crystal, space group, case, theory, remark, result
Zn6Au2CuNb3, "Cmmm, orthorhombic", uniaxial strain ε = -3.6% along [010], CHGNet 0.3.0 (machine-learned potential), -, total energy per atom referenced to zero strain 1.749 meV atom⁻¹; applied uniaxial stress (σ > 0 for tension) -0.878 GPa
AgNi4Zn5, P4/mmm, -, PBEsol, -, mean atomic volume 12.2 A^3/atom
InPtRhTi, "I-4m2, tetragonal", fixed ScRhPtIn cell, PBEsol, -, average DOS within approximately ±0.2 eV of the Fermi level 0.843 states/eV per atom; avg. Fermi velocity v_F 1.981 10⁵ m/s; direction-averaged ω_p 2.352 eV; Drude ħω_p (c-axis component) 3.214 eV; ρ_0λ averaged over transport directions 26.19 10⁻¹⁶ Ω m²; c-axis resistivity–mean free path product 17.09 10⁻¹⁶ Ω m²
Ba4TeO3, "Pm-3m, cubic", -, PET-MAD-S 1.6 (machine-learned potential), -, mean atomic volume 28.7 A^3/atom
NbV2Al3, C2/m, -, optB88-vdW, -, mean atomic volume 15.1 A^3/atom
Mn2HgCd3Te6, "P3m1, trigonal", fixed Cd3HgZn2Te6 cell, CAM-B3LYP, -, calculated band gap 3.54 eV
FeBiB2O6, "R-3, rhombohedral", -, PBEsol, not the ground state, bulk elastic modulus 152 GPa
Sr5CaAg4In2, C2/m, -, r²SCAN, -, density ρ 5.248 g/cc; mean nearest-neighbor separation 3.286 angstrom; a 11.13 angstrom; unit-cell edge length b 7.720 angstrom; c-axis lattice parameter 8.844 angstrom; lattice parameter β (conventional cell) 108.4 °
Nb3ZrC2N2, "P3m1, trigonal", fixed TaNb3C2N2 cell, vdW-DF-cx, -, average DOS within approximately ±0.2 eV of the Fermi level 0.600 states/eV per atom
NiPtIrZr, "Pmmm, orthorhombic", -, HSE06, -, wavenumber of the lowest-lying optical phonon at the Brillouin zone centre (negative if imaginary) 122.1 1/cm
La4Se3SCl4, "Pm, monoclinic", +2.4% biaxial (001) strain at constant perpendicular cell length, M08-HX, -, calculated smallest direct gap 4.461 eV
Pd3Au, Pmm2, -, optB88-vdW, doubtful, avg. Fermi velocity v_F 2.122 10⁵ m/s